Computed values

formula	system	functional	remark	leading-edge position of the O K-edge XAS at σ_abs = 0.25 Mb [eV]	centre of gravity of the oxygen K-edge X-ray absorption spectrum over 528–548 eV [eV]	O K-edge XAS peak position (1st of 3 peaks) [eV]	hν at the 2nd of 3 O K-edge absorption maxima [eV]	energy of the 3rd of 3 absorption maxima at the oxygen K edge [eV]
a-InGaZnO (In:Ga:Zn = 2:1:3)	O atom (of a hydroxyl; neighbours Ga at 2.04 Å (which has 5 O), Zn at 2.17 Å (6 O), In at 2.36 Å (5 O); H at 0.972 Å; 0.97 Å from the defect) at interstitial H (charge +1; as a hydroxyl; nearest metals Ga at 2.5 Å, In at 2.5 Å, Ga at 2.8 Å, Zn at 2.9 Å and In at 2.9 Å), 1 eV broadening, energy scale calibrated to ZnO's measured peak	LAK with a full core hole on r2SCAN geometries	such values missed their lab check; a learned potential made the glass	533.42	539.22	534.9	537.1	540.6
a-InGaZnO (In:Ga:Zn = 1:3:2)	O atom (neighbours Ga at 1.85 Å (which has 4 O), Zn at 1.93 Å (4 O), In at 2.12 Å (4 O); 2.63 Å from the defect) at an O vacancy (charge +2; the missing O was bonded to 2 Ga; nearest metals Ga at 1.6 Å, Ga at 2.7 Å, Zn at 2.8 Å, Ga at 3.1 Å and In at 3.5 Å), 1 eV broadening, energy scale calibrated to ZnO's measured peak	LAK with a full core hole on r2SCAN geometries	such values missed their lab check; a learned potential made the glass; includes a lasting rearrangement of the glass	531.77	538.35	533.3	536.4	542.1